{"formula": "CdHgSeTe", "sg": "R3m", "case": "neutral Cd vacancy (VCd), calculated in a cell of 28 atoms", "xc": "r2SCAN", "average outward displacement of the defect's nearest neighbors [Å]": -0.314, "maximum host-atom displacement [Å]": 0.333}
{"formula": "Pt6Ga8Ge", "sg": "R-3", "case": "Ni substituting for Pt, 1 in 12", "xc": "HSE06", "density of electronic states g(E) within roughly 0.4 eV on either side of the Fermi level [states/eV per atom]": 0.189}